Simulation summary

formula, space group, method, remark, ΔE_mix vs. I41/amd YVO4 and I41/amd YAsO4 [meV/atom]
Y2VAsO8, I-4m2, PBE0, doubtful: it includes the strain energy of another functional's geometry, -0.233